Formula  Symmetry  Case  Functional  Remark  Result
TiCrMn2Rh12  I4/mmm  -  PET-OMat-S (machine-learned potential)  -  formation enthalpy -0.24 eV per atom
ZrTeS4  P2/m, monoclinic  -  r²SCAN+rVV10  -  theoretical energy gap 1.16 eV
Al4GaN4As  I-4m2, tetragonal  +3% uniaxial strain along [001]  r²SCAN  -  cell volume per atom 12.6 Å³ per atom
ordered Mg0.25Cd0.25Zn0.5Te  Amm2, orthorhombic  -  PET-MAD-S 1.6 (machine-learned potential)  -  cell volume per atom 31.3 Å³ per atom
CsRbSn2O3  R-3m  -  HSE06  -  strong optical absorption onset E_onset at 10 μm⁻¹ 3.276 eV; index of refraction at 193 nm 1.485; extinction coefficient at 193 nm 0.695
VSiP  P4/nmm, tetragonal  on the lattice of TaSiP  HSE06  -  theoretical energy gap 0.00 eV
dhcp cobalt  -  no spin  r²SCAN  doubtful: it includes the strain energy of another functional's geometry  relative energy (reference: run with ferromagnetic initial moments) 490.8 meV per Co atom
Pt5CuAl4  P4/mmm, tetragonal  -  PBEsol  -  formation enthalpy -0.84 eV per atom
ordered Cd0.4Hg0.4Zn0.2Te  I-4m2, tetragonal  -  r²SCAN  -  conduction-band effective mass 0.04 m0
V2Al  Cmcm, orthorhombic  -  r²SCAN  -  a-axis length 4.251 angstrom; unit cell dimension b 9.392 angstrom; c-axis lattice parameter 4.162 angstrom; crystallographic density Dx 5.151 g/cc; average nearest-neighbor distance 2.558 angstrom
WC (tungsten carbide)  Fm-3m, cubic  on the lattice of TaC  BLYP  -  average DOS within approximately ±0.2 eV of the Fermi level 0.629 states/eV per atom
Fe3Pt12Al  P4/mmm, tetragonal  +1.5% biaxial strain in the (001) plane  HSE06  -  theoretical energy gap 0.00 eV
GeO (germanium monoxide)  I4/m, tetragonal  -  rev-vdW-DF2  -  harmonic mean of the directional hole effective masses 1.126 m0
Mn2C  P6_3/mmc, hexagonal  -  r²SCAN  -  compression modulus 340 GPa
α-diplatinum silicide  -  +2.4% biaxial strain in the (100) plane  r²SCAN+D3(BJ)-ATM+SOC  -  theoretical energy gap 0.00 eV
Ti2W3O12  Pbcn, orthorhombic  -  r²SCAN+D3(BJ)-ATM  -  cell volume per atom 17.1 Å³ per atom